DFT results

Formula	Space group	Case	Theory	Remark	Result
ordered Ga0.75Al0.25N	Pm, #6	Pm chemical order, 38% hetero-pairs	DFT-LDA	doubtful: it includes the strain energy of another functional's geometry	formation energy -1.02 eV/atom
NaInW2O8	P2, #3	in the CuInW2O8 lattice	r2SCAN meta-GGA	-	electron effective mass 2.22 m_e